Simulation summary

Formula, Symmetry, Case, Theory, Remark, Result
wurtzite aluminium nitride, P6₃mc, "Ca substitutional on Al complexed with an Y substitutional on Al, charge +1, spin 1, about Cs symmetry, nucleus: N with 4 Al at 1.85 to 1.90 Å, 2.79 Å from the atom with the most spin, mean of 2 alike", r²SCAN on HSE06 geometries, in a test radical the isotropic part was over 25% off the all-electron value, a_iso(¹⁴N) 2.57 MHz; ¹⁴N dipolar HFCC A_dip (A∥ = A_iso + 2A_dip) 1.99 MHz
c-boron nitride, -, "C substitutional on N complexed with a C substitutional on N, charge +1, spin 1/2, about C2v symmetry, nucleus: N with 4 B at 1.51 to 1.59 Å, 2.74 Å from the atom with the most spin, mean of 4 alike", HSE06, -, a_iso(¹⁴N) 1.36 MHz; ¹⁴N dipolar HFCC A_dip (A∥ = A_iso + 2A_dip) 1.41 MHz; CQ(¹⁴N) 0.42 MHz; quadrupole asymmetry parameter 0.88; Voronoi spin population of the atom 0.020 electrons; PAW-sphere s spin population of the atom 0.001 electrons
hexagonal gallium mononitride, -, "Fe substitutional on Ga complexed with a P substitutional on N, charge -1, spin 2, about Cs symmetry, nucleus: N with 4 Ga at 1.95 to 1.98 Å, 2.79 Å from the atom with the most spin", HSE06, -, a_iso(¹⁴N) 3.56 MHz; ¹⁴N dipolar HFCC A_dip (A∥ = A_iso + 2A_dip) 0.41 MHz; CQ(¹⁴N) 0.12 MHz; quadrupole asymmetry parameter 0.85; Voronoi spin population of the atom 0.026 electrons; PAW-sphere s spin population of the atom 0.005 electrons